Calculated properties

amorphous mixed oxide of indium, gallium and zinc in the atomic proportions 1:3:6, O atom (bonded to 2 Ga and 1 Zn; 3.38 Å from the defect) at interstitial H (charge -1; as a hydroxyl; nearest metals Zn at 2.4 Å, Zn at 2.5 Å, Ga at 2.8 Å, Ga at 2.9 Å and Zn at 2.9 Å)
functional: DFT-r2SCAN
remark: not checked against measurements; a learned potential made the glass; it may ionize in a larger cell; metals trap two of the electrons, and in HSE06 such forms are almost never as stable as charge +1; without the cell's charged background, about 0.2 eV higher per unit of positive charge; with the core hole its sign may differ
initial-state O 1s core-level shift (CLS) from the mean O binding energy in the defect-free film: -0.01 eV
ΔE<sub>B</sub>(O 1s, initial state) with respect to the same site in the defect-free cell: -0.05 eV

reduced-density amorphous InGaZnO<sub>4</sub> (ρ = 4.75 g cm⁻³), O atom (bonded to 2 Ga and 1 Zn; 2.90 Å from the defect) at an O vacancy holding one H (charge -1; as H on metal; the missing O was bonded to 2 In, 1 Ga and 1 Zn; nearest metals Ga at 1.7 Å, Zn at 2.6 Å, In at 2.6 Å, In at 3.0 Å and Zn at 3.4 Å)
functional: DFT-r2SCAN
remark: not checked against measurements; a learned potential made the glass; it may ionize in a larger cell; metals trap two of the electrons, and in HSE06 such forms are almost never as stable as charge +1; includes a lasting rearrangement of the glass; without the cell's charged background, about 0.2 eV higher per unit of positive charge; with the core hole its sign may differ
initial-state O 1s core-level shift (CLS) from the mean O binding energy in the defect-free film: 0.34 eV
ΔE<sub>B</sub>(O 1s, initial state) with respect to the same site in the defect-free cell: -0.23 eV

amorphous indium zinc oxide with an atomic In:Zn ratio of 5:1, O atom (bonded to 3 In and 1 Zn; 3.33 Å from the defect) at interstitial H (charge +1; as a hydroxyl; nearest metals In at 2.6 Å, In at 2.7 Å, In at 2.7 Å, In at 2.8 Å and In at 3.0 Å)
functional: DFT-r2SCAN
remark: not checked against measurements; a learned potential made the glass; without the cell's charged background, about 0.2 eV higher per unit of positive charge; with the core hole its sign may differ
initial-state O 1s core-level shift (CLS) from the mean O binding energy in the defect-free film: 0.30 eV
ΔE<sub>B</sub>(O 1s, initial state) with respect to the same site in the defect-free cell: 0.11 eV

amorphous indium zinc oxide with an atomic In:Zn ratio of 1:3, O atom (bonded to 1 In and 3 Zn; to 1 In and 4 Zn without the defect; 3.22 Å from the defect) at an O vacancy holding one H (charge -1; as H on metal; the missing O was bonded to 1 In and 3 Zn; nearest metals Zn at 1.5 Å, Zn at 1.7 Å, Zn at 1.8 Å, Zn at 2.6 Å and Zn at 2.9 Å)
functional: DFT-r2SCAN
remark: not checked against measurements; a learned potential made the glass; metals trap two of the electrons, and in HSE06 such forms are almost never as stable as charge +1; without the cell's charged background, about 0.2 eV higher per unit of positive charge; with the core hole its sign may differ
initial-state O 1s core-level shift (CLS) from the mean O binding energy in the defect-free film: -0.09 eV
ΔE<sub>B</sub>(O 1s, initial state) with respect to the same site in the defect-free cell: 0.05 eV

amorphous mixed oxide of indium, gallium and zinc in the atomic proportions 1:1:4, O atom (bonded to 1 In, 1 Ga and 1 Zn; to 2 Ga and 1 Zn without the defect; 2.05 Å from the defect) at an O vacancy holding one H (charge +1; as H on metal; the missing O was bonded to 1 In, 1 Ga and 1 Zn; nearest metals In at 1.8 Å, Zn at 2.5 Å, Ga at 2.6 Å, In at 3.2 Å and Zn at 3.4 Å)
functional: DFT-r2SCAN
remark: not checked against measurements; a learned potential made the glass; without the cell's charged background, about 0.2 eV higher per unit of positive charge; with the core hole its sign may differ
initial-state O 1s core-level shift (CLS) from the mean O binding energy in the defect-free film: -0.28 eV
ΔE<sub>B</sub>(O 1s, initial state) with respect to the same site in the defect-free cell: -0.13 eV

amorphous mixed oxide of indium, gallium and zinc in the atomic proportions 5:1:3, O atom (bonded to 2 In and 2 Zn; 3.50 Å from the defect) at an O vacancy (charge 0; the missing O was bonded to 2 In, 1 Ga and 1 Zn; nearest metals Ga at 1.7 Å, Zn at 1.7 Å, In at 2.5 Å, In at 3.0 Å and Ga at 3.5 Å)
functional: DFT-r2SCAN
remark: not checked against measurements; a learned potential made the glass; with the core hole its sign may differ
initial-state O 1s core-level shift (CLS) from the mean O binding energy in the defect-free film: -0.11 eV
ΔE<sub>B</sub>(O 1s, initial state) with respect to the same site in the defect-free cell: -0.30 eV

amorphous mixed oxide of indium, gallium and zinc in the atomic proportions 1:2:1, O atom (bonded to 1 In and 2 Ga; 3.95 Å from the defect) at an O vacancy holding one H (charge -1; as H on metal; the missing O was bonded to 1 Ga and 3 Zn; nearest metals Zn at 1.7 Å, Zn at 1.8 Å, Zn at 2.3 Å, Ga at 2.8 Å and In at 3.5 Å)
functional: DFT-r2SCAN
remark: not checked against measurements; a learned potential made the glass; metals trap two of the electrons, and in HSE06 such forms are almost never as stable as charge +1; without the cell's charged background, about 0.2 eV higher per unit of positive charge; with the core hole its sign may differ
initial-state O 1s core-level shift (CLS) from the mean O binding energy in the defect-free film: -0.11 eV
ΔE<sub>B</sub>(O 1s, initial state) with respect to the same site in the defect-free cell: -0.22 eV

amorphous indium zinc oxide with an atomic In:Zn ratio of 1:2, O atom (bonded to 1 In and 3 Zn; 3.52 Å from the defect) at interstitial H (charge -1; as a hydroxyl; nearest metals Zn at 2.5 Å, Zn at 2.5 Å, Zn at 2.7 Å, In at 2.9 Å and Zn at 3.1 Å)
functional: DFT-r2SCAN
remark: not checked against measurements; a learned potential made the glass; it may ionize in a larger cell; metals trap two of the electrons, and in HSE06 such forms are almost never as stable as charge +1; includes a lasting rearrangement of the glass; without the cell's charged background, about 0.2 eV higher per unit of positive charge; with the core hole its sign may differ
initial-state O 1s core-level shift (CLS) from the mean O binding energy in the defect-free film: 0.04 eV
ΔE<sub>B</sub>(O 1s, initial state) with respect to the same site in the defect-free cell: 0.14 eV

amorphous indium zinc oxide with an atomic In:Zn ratio of 1:5, O atom (bonded to 1 In and 3 Zn; 3.08 Å from the defect) at an O vacancy holding one H (charge -1; as H on metal; the missing O was bonded to 4 Zn; nearest metals Zn at 1.8 Å, Zn at 1.9 Å, Zn at 2.1 Å, Zn at 2.7 Å and Zn at 3.1 Å)
functional: DFT-r2SCAN
remark: not checked against measurements; a learned potential made the glass; it may ionize in a larger cell; metals trap two of the electrons, and in HSE06 such forms are almost never as stable as charge +1; without the cell's charged background, about 0.2 eV higher per unit of positive charge; with the core hole its sign may differ
initial-state O 1s core-level shift (CLS) from the mean O binding energy in the defect-free film: 0.06 eV
ΔE<sub>B</sub>(O 1s, initial state) with respect to the same site in the defect-free cell: 0.15 eV

amorphous gallium zinc oxide with an atomic Ga:Zn ratio of 1:1, O atom (bonded to 2 Ga and 1 Zn; 2.57 Å from the defect) at interstitial H (charge -1; as a hydroxyl; nearest metals Ga at 2.4 Å, Ga at 2.5 Å, Zn at 2.5 Å, Ga at 2.7 Å and Ga at 2.9 Å)
functional: DFT-r2SCAN
remark: not checked against measurements; a learned potential made the glass; metals trap two of the electrons, and in HSE06 such forms are almost never as stable as charge +1; includes a lasting rearrangement of the glass; without the cell's charged background, about 0.2 eV higher per unit of positive charge; with the core hole its sign may differ
initial-state O 1s core-level shift (CLS) from the mean O binding energy in the defect-free film: -0.24 eV
ΔE<sub>B</sub>(O 1s, initial state) with respect to the same site in the defect-free cell: -0.18 eV

amorphous indium gallium oxide with an atomic In:Ga ratio of 1:1, O atom (bonded to 1 In and 2 Ga; 3.11 Å from the defect) at interstitial H (charge -1; as H on metal; nearest metals In at 1.9 Å, In at 2.3 Å, In at 2.7 Å, In at 3.2 Å and Ga at 3.4 Å)
functional: DFT-r2SCAN
remark: not checked against measurements; a learned potential made the glass; usually not the lowest form at this charge; without the cell's charged background, about 0.2 eV higher per unit of positive charge; with the core hole its sign may differ
initial-state O 1s core-level shift (CLS) from the mean O binding energy in the defect-free film: 0.33 eV
ΔE<sub>B</sub>(O 1s, initial state) with respect to the same site in the defect-free cell: -0.05 eV

amorphous In-Ga-Zn oxide (In:Ga:Zn = 2:1:1), O atom (bonded to 1 In and 2 Ga; 3.38 Å from the defect) at interstitial H (charge +1; as a hydroxyl; nearest metals Ga at 2.5 Å, In at 2.7 Å, In at 3.0 Å, In at 3.3 Å and Zn at 3.5 Å)
functional: DFT-r2SCAN
remark: not checked against measurements; a learned potential made the glass; without the cell's charged background, about 0.2 eV higher per unit of positive charge; with the core hole its sign may differ
initial-state O 1s core-level shift (CLS) from the mean O binding energy in the defect-free film: 0.14 eV
ΔE<sub>B</sub>(O 1s, initial state) with respect to the same site in the defect-free cell: 0.27 eV